First-principles data

* BaSiClF5 in I4mm: rSCAN (remark: doubtful: it includes the strain energy of another functional's geometry) mixing enthalpy with respect to Fm-3m BaSiF6 and Fm-3m BaSiCl6 -11.46 meV/atom